DFT results

r2SCAN meta-GGA run on BaZnAsH [P3m1] finished: energy of formation = -0.87 eV/atom
r2SCAN meta-GGA run on indium gallium oxide (InGaO₃) [R3̄] finished: net moment = 0.00 μB/atom
r2SCAN+rVV10 run on calcium nickel nitride (Ca₄Ni₅N₅) [P4/m] finished: density = 3.93 g/cm³, cohesive energy = 4.59 eV/atom, states at Fermi level = 0.397 per eV per atom
DFT (PBEsol) run on L12 CuAu₃ finished: logarithmic mean energy of the phonons that couple = 8.9 meV, product of λ and the phonons' mean square energy = 24 meV²